DFT results

| Compound | Symmetry | System | Method | Remark | Result |
|---|---|---|---|---|---|
| wurtzite zinc oxide | - | missing O atom adjacent to substitutional F on the O site, charge state +1 | r2SCAN | such values missed their lab check, which had only other elements | initial-state Zn 2p core-level binding energy shift relative to the pristine crystal for an atom 1.2 Å from the defect center 1.96 eV; initial-state Zn 2p core-level binding energy shift relative to the pristine crystal for an atom 2.3 Å from the defect center 0.91 eV; average change in zinc 2p binding energy from its perfect-crystal value for 2 atoms 2.4 Å from the defect center (initial-state approximation) 1.40 eV; mean Zn 2p BE shift vs. defect-free bulk in the initial-state approximation (2 atoms 3.3 Å from the defect centre, lower-valued of 2 groups at this distance) 0.85 eV; Zn 2p BE(defective) − BE(pristine), initial state only, single atom, higher-valued of 2 kinds of site at 3.3 Å from the defect centre 1.39 eV |
| IGZO | #10 | missing Zn atom adjacent to substitutional Hf on the In site, row-ordered Ga/Zn, charge state -1, at the In site coordinated by 6 O (2.17–2.23 Å) | r2SCAN | such values missed their lab check, which had only other elements | initial-state Zn 2p core-level binding energy shift relative to the pristine crystal for an atom 2.8 Å from the defect center -0.38 eV; initial-state Ga 2p core-level binding energy shift relative to the pristine crystal for an atom 2.9 Å from the defect center -0.43 eV; initial-state Zn 2p core-level binding energy shift relative to the pristine crystal for an atom 4.3 Å from the defect center -0.48 eV; initial-state Ga 2p core-level binding energy shift relative to the pristine crystal for an atom 4.4 Å from the defect center -0.64 eV; initial-state Zn 2p core-level binding energy shift relative to the pristine crystal for an atom 4.4 Å from the defect center -0.61 eV |